First-principles data

A (100)-oriented film of SnBi (t ≈ 9 Å, outermost Sn atoms replaced with In) was studied in PBE (remark: doubtful), where its near-Fermi-level density of states (DOS, window half-width ≈ 0.2 eV) equals 0.519 states/eV per atom.
The (010) surface of Ta2WMo [Immm] (9.2 Å film) was studied in WC, where its near-Fermi-level density of states (DOS, window half-width ≈ 0.2 eV) equals 0.769 states/eV per atom.
cubic PdCd3 [Pm-3m] was studied in PBE (remark: doubtful), where its near-Fermi-level density of states (DOS, window half-width ≈ 0.2 eV) equals 0.308 states/eV per atom.
tetragonal WMoN [I-4m2] was studied in r2SCAN, where its near-Fermi-level density of states (DOS, window half-width ≈ 0.2 eV) equals 0.601 states/eV per atom.
An isolated sheet of monoclinic ordered PtS0.5Se1.5 [P2/m] (layer count 2) was studied in r²SCAN+rVV10 (remark: doubtful), where its near-Fermi-level density of states (DOS, window half-width ≈ 0.2 eV) equals 0.102 states/eV per atom.
Within PBEsol, the (101) tetragonal Ir2Cu surface [I4/mcm] (thickness t = 3.5 Å) is found to have a near-Fermi-level density of states (DOS, window half-width ≈ 0.2 eV) of 1.051 states/eV per atom.
Within LDA, orthorhombic SiWO4 [Cmmm] is found to have a near-Fermi-level density of states (DOS, window half-width ≈ 0.2 eV) of 0.296 states/eV per atom.
Within rev-vdW-DF2, 2H-niobium(IV) sulfide is found to have a near-Fermi-level density of states (DOS, window half-width ≈ 0.2 eV) of 0.877 states/eV per atom.
tetragonal CaMnCoP2 [I-4m2] was studied in PBEsol, where its near-Fermi-level density of states (DOS, window half-width ≈ 0.2 eV) equals 0.433 states/eV per atom.
the (110) orthorhombic ordered TiGa0.5Al0.5 surface [Pmmm] (thickness t = 6.9 Å) was studied in PBE, where its near-Fermi-level density of states (DOS, window half-width ≈ 0.2 eV) equals 1.181 states/eV per atom.
the (10-10) hexagonal MoRuP surface [P-62m] (thickness t = 10.5 Å) was studied in PBE, where its near-Fermi-level density of states (DOS, window half-width ≈ 0.2 eV) equals 0.947 states/eV per atom.
the (0001) dhcp aluminium surface (thickness t = 4.7 Å) was studied in SCAN (remark: doubtful), where its near-Fermi-level density of states (DOS, window half-width ≈ 0.2 eV) equals 0.483 states/eV per atom.